Calculated properties

r²SCAN gives the neutral Cu vacancy (site 2 of 2) in Ti2RhPtCu2Al2 [P-4m2] (32 atoms per supercell) a mean radial displacement of the defect's first coordination shell (positive outward) of -0.055 Å and a max. displacement of host atoms of 0.104 Å.

SG4 gives the Y3PdZn2 (110) surface [P4/mmm] (thickness t = 7.5 Å) a work function Φ of 3.3 eV.

rev-vdW-DF2 gives Sn at the In position (site 6 of 6) in In6Te2Se3S [P3m1] (1 in every 18 substituted) a calculated gap between the highest occupied and lowest unoccupied levels of 0.000 eV.

SevenNet-0 (machine-learned potential) gives neutral interstitial Ge in ordered Sn0.125Ge0.125Si0.75 [P3m1] (32-site supercell, all Δμ = 0 relative to the elemental phases) an energy of formation of 2.0 eV.

HISS predicts that CsIF6 (cesium hexafluoroiodate(V)) [R-3] has a calculated energy band gap of 5.8 eV.

rVV10 gives a 2D sheet of Sn2Se3 (tin sesquiselenide) [R-3m] (3-layer stack) a work function Φ of 5.3 eV.

PET-OMat-S (machine-learned potential) gives the (100) surface of Hf4Fe [I4/m] (11.5 Å film) a surface energy γ of 1.7 J m⁻².

DFT-LDA predicts that Au3Ag4 [Immm] (remark: doubtful: it includes the strain energy of another functional's geometry) has a formation energy per atom of 0.0 eV/atom.

r²SCAN gives the (10-10) surface of MgPb2S2Se [P-3m1] (14.0 Å film) a VBM depth below vacuum of 4.8 eV.

PET-OMAD-S (machine-learned potential) predicts that the (101) surface of SrZn2As2 [I4/mmm] (11.5 Å film) has a surface energy γ of 0.6 J m⁻².

rVV10 gives SrCaAs2P4 [P1] a calculated energy band gap of 0.5 eV.

PET-OMat-S (machine-learned potential) gives Mg12Zn2AlGa [P4/mmm] a formation energy per atom of 0.0 eV/atom.